{"compound": "Sn3N2P2", "space_group": "P21/m", "system": "C substituting for P (5-fold site), 1 in 8", "method": "DFT (PBEsol)", "unit-cell edge length a [Å]": 8.049, "unit-cell edge length b [Å]": 3.877, "unit-cell parameter c [Å]": 9.331, "avg. dopant–NN distance (5 neighbors) [Å]": 2.371, "relative variation of the volume per atom [%]": -3.156}